formula	space group	case	functional	remark	result
(101̄0)-oriented Co₂Fe₂NiPt surface	P3̄m1, no. 164	film 10.5 angstroms in thickness	HSEsol	-	calculated electronic band gap 0.00 eV
(101̄0)-oriented Al₆FeSi₂ surface	P6̄2m, no. 189	film 5.8 angstroms in thickness	DFT (LDA)	-	DOS near EF (about ±0.2 eV) 0.500 states/eV per atom; near-EF spin polarization -2.24 %; maximum local spin moment 0.129 Bohr magnetons
La2AsSe	Pmmn	Ge substituting for As, 1 in 8	DFT (r2SCAN)	-	DOS near EF (about ±0.4 eV) 0.368 states/eV per atom
MoSeTe₃W	Pmm2, no. 25	neutral V(Te) defect (site 3 of 3), supercell of 24 atoms	rev-vdW-DF2	-	calculated max. energy gap near EF 0.275 eV; calculated HOMO-LUMO gap 0.275 eV
N₂O₃Sc₆	C2/m, no. 12	-	SevenNet-l3i5 (machine-learned potential)	-	modulus of rigidity (Hill average) 79.05 GPa; E_VRH 204.4 GPa; Γ-point frequency of the computational cell's topmost phonon branch 482.2 cm⁻¹; enthalpy of mixing ΔH_mix from the C2/m end members Sc₆N₅ and Sc₆O₅ -61.66 meV per atom; Hill-averaged Poisson ratio 0.293; polycrystalline longitudinal sound velocity 8.038 km s⁻¹
AlAs₂Hf₆	P6̄2m, no. 189	-	DFT-PBEsol	-	E_f -0.65 eV per atom
dinickel germanide (Ni₂Ge)	P6₃/mmc, no. 194	Cr(Ge) defect, with 8.33% chromium	MS-PBEl	-	DOS near EF (about ±0.4 eV) 0.609 states/eV per atom; near-EF spin polarization 5.31 %; net μ_spin per cell 3.688 Bohr magnetons; maximum local spin moment 2.984 Bohr magnetons
Cr₄Se₈Sn	R3̄m, no. 166	neutral V(Cr) defect (site 1 of 2), 26-atom supercell, elemental reference states	MACE-MPA-0 (machine-learned potential)	doubtful	E_form 1.66 eV